gaseous PbCl4⁻, doublet, anion of: lead tetrachloride by ωB97X-D3(BJ) => Pb-Cl distance (center to ligand) 2.537 Å, smallest Cl-Pb-Cl angle 109 degrees, largest Cl-Pb-Cl angle 110 degrees